## AcMn2LaO6 [R32], transition: Curie
PBE disordered spins, mean field results
mean-field estimate of the Curie point from a disordered-spin calculation: 678 K

## FeB-type MnB, transition: Curie
PBE disordered spins, mean field results
mean-field estimate of the Curie point from a disordered-spin calculation: 782 K

## Mn2GeSiTe6 [R3], transition: Curie
PBE disordered spins, mean field results
mean-field estimate of the Curie point from a disordered-spin calculation: 327 K